{"formula": "amorphous ternary oxide containing gallium and zinc in a mole ratio of 1 to 2", "case": "H atom (of a hydroxyl; nearest O at 0.983 and 2.09 Å; its O has Ga at 1.94 Å (which has 4 O), Zn at 2.04 Å (4 O), Zn at 2.10 Å (4 O)) at interstitial H (charge -1; as a hydroxyl; nearest metals Ga at 2.3 Å, Zn at 2.4 Å, Zn at 2.6 Å, Zn at 2.7 Å and Zn at 3.0 Å)", "xc": "HSE06 on r2SCAN geometries", "remark": "such values missed their lab check, which had only other elements; a learned potential made the glass; metals trap two of the electrons, and in HSE06 such forms are almost never as stable as charge +1; includes a lasting rearrangement of the glass", "quadrupole coupling C_Q of ²H [MHz]": 0.249, "field-gradient asymmetry η": 0.02}
{"formula": "amorphous In-Ga oxide (In:Ga = 1:5)", "case": "H atom (neighbours Ga at 1.68 Å (which has 3 O), Ga at 1.68 Å (3 O); nearest O at 2.68 and 2.70 Å; H at 2.23 Å) at an O vacancy holding two H (charge 0; as two H on metals; the missing O was bonded to 3 Ga; nearest metals Ga at 1.9 Å, Ga at 2.0 Å, Ga at 2.1 Å, Ga at 3.7 Å and Ga at 3.9 Å)", "xc": "HSE06 on r2SCAN geometries", "remark": "such values missed their lab check, which had only other elements; a learned potential made the glass", "quadrupole coupling C_Q of ²H [MHz]": 0.089, "field-gradient asymmetry η": 0.25}